Calculated properties

* N vacancy near the interface of Si3N4 on polar Al0.25Ga0.75N surfaces, 3.4 Å into the amorphous Si3N4 from interface 1, the metal face, (0001), of Al0.25Ga0.75N against Si3N4, total charge +2, reaction: H in the N vacancy → the vacancy + H on a nearby anion: DFT-r2SCAN (remark: one path at one site in one model; not checked against measurements) forward energy barrier 1.47 eV, barrier height for the reverse reaction 1.79 eV, ΔE_rxn -0.33 eV
* near-interfacial oxygen vacancy in the SiO2/Si(001) system, 5.9 Å into the amorphous SiO2 from interface 1, total charge 0, reaction: Si-Si + HF → Si-F + H-Si: RPBE (remark: one path at one site in one model; not checked against measurements) forward energy barrier 0.60 eV, barrier height for the reverse reaction 2.33 eV, ΔE_rxn -1.73 eV
* interfacial Ge dangling bond (O₂Ge back-bonds) at the Ge(001)/GeO2 interface, structural model 2, 1.1 Å into the amorphous GeO2 from interface 1, total charge 0, reaction: Ge• + HF → Ge-F + H: DFT-r2SCAN (remark: one path at one site in one model; a route with other bond changes is lower; an end point may not be fully relaxed; more than one step, with one saddle converged; the path dips below its start; not checked against measurements) forward energy barrier 1.68 eV
* SiO2 on Si0.5Ge0.5(001) strained to Si, Si dangling bond (backed by two Si and one Ge, a centre of the Pb family) near the interface, 0.9 Å into the Si0.5Ge0.5 from interface 1, total charge +1, reaction: Si-H + H in a bond of the channel → bare Si + H2: DFT-HSE06 (remark: one path at one site in one model; this method missed its lab check) forward energy barrier 1.34 eV, barrier height for the reverse reaction 0.75 eV, ΔE_rxn 0.60 eV